Computed values

Within DFT (r2SCAN), a Zn atom (bonded to 4 O; 3.85 Å from the defect) at interstitial H (charge +1; as a hydroxyl; nearest metals Zn at 2.3 Å, Ga at 2.5 Å, Zn at 2.6 Å, Ga at 2.7 Å and Zn at 3.4 Å) in amorphous InGaZnO4 (remark: such values missed their lab check; a learned potential made the glass) is found to have a C_Q(⁶⁷Zn) of 17.1 MHz and a quadrupolar asymmetry of 0.22.